{"formula": "Nb5Mo4Pd", "sg": "P4/mmm", "xc": "DFT-r2SCAN", "plasma frequency [eV]": 4.64, "rms Fermi velocity [×10⁵ m/s]": 3.82, "resistivity times mean free path [×10⁻¹⁶ Ω m²]": 11.0, "lowest plasma frequency [eV]": 4.42, "highest plasma frequency [eV]": 4.75, "resistivity times mean free path along best axis [×10⁻¹⁶ Ω m²]": 9.76}
{"formula": "K3Na2AgF9", "sg": "C2/m", "xc": "DFT-r2SCAN", "plasma frequency [eV]": 0.49, "rms Fermi velocity [×10⁵ m/s]": 0.55, "resistivity times mean free path [×10⁻¹⁶ Ω m²]": 123, "lowest plasma frequency [eV]": 0.34, "highest plasma frequency [eV]": 0.59, "resistivity times mean free path along best axis [×10⁻¹⁶ Ω m²]": 91.8}
{"formula": "rhombohedral Zn17MgLa", "sg": "R3m", "xc": "DFT-r2SCAN", "plasma frequency [eV]": 3.92, "rms Fermi velocity [×10⁵ m/s]": 6.58, "resistivity times mean free path [×10⁻¹⁶ Ω m²]": 22.3, "lowest plasma frequency [eV]": 3.63, "highest plasma frequency [eV]": 4.06, "resistivity times mean free path along best axis [×10⁻¹⁶ Ω m²]": 20.9}
{"formula": "hexagonal AuScSi", "sg": "P-62m", "xc": "DFT-r2SCAN", "plasma frequency [eV]": 1.48, "rms Fermi velocity [×10⁵ m/s]": 2.49, "resistivity times mean free path [×10⁻¹⁶ Ω m²]": 60.7, "lowest plasma frequency [eV]": 1.09, "highest plasma frequency [eV]": 2.04, "resistivity times mean free path along best axis [×10⁻¹⁶ Ω m²]": 34.6}
{"formula": "tetragonal Ga2NiTi3", "sg": "P4/mmm", "xc": "DFT-r2SCAN", "plasma frequency [eV]": 3.42, "rms Fermi velocity [×10⁵ m/s]": 3.08, "resistivity times mean free path [×10⁻¹⁶ Ω m²]": 14.3, "lowest plasma frequency [eV]": 2.17, "highest plasma frequency [eV]": 3.89, "resistivity times mean free path along best axis [×10⁻¹⁶ Ω m²]": 11.2}
{"formula": "tetragonal In5RhMg8", "sg": "I-4", "xc": "DFT-r2SCAN", "plasma frequency [eV]": 3.96, "rms Fermi velocity [×10⁵ m/s]": 6.04, "resistivity times mean free path [×10⁻¹⁶ Ω m²]": 20.9, "lowest plasma frequency [eV]": 3.92, "highest plasma frequency [eV]": 3.98, "resistivity times mean free path along best axis [×10⁻¹⁶ Ω m²]": 20.4}
{"formula": "monoclinic CuPd3Mn", "sg": "C2/c", "xc": "DFT-r2SCAN", "plasma frequency [eV]": 3.98, "rms Fermi velocity [×10⁵ m/s]": 4.98, "resistivity times mean free path [×10⁻¹⁶ Ω m²]": 16.8, "lowest plasma frequency [eV]": 3.04, "highest plasma frequency [eV]": 4.57, "resistivity times mean free path along best axis [×10⁻¹⁶ Ω m²]": 13.2}
{"formula": "tetragonal PdVAsO", "sg": "P4/nmm", "xc": "DFT-r2SCAN", "plasma frequency [eV]": 2.75, "rms Fermi velocity [×10⁵ m/s]": 2.57, "resistivity times mean free path [×10⁻¹⁶ Ω m²]": 17.6, "lowest plasma frequency [eV]": 1.35, "highest plasma frequency [eV]": 3.23, "resistivity times mean free path along best axis [×10⁻¹⁶ Ω m²]": 12.9}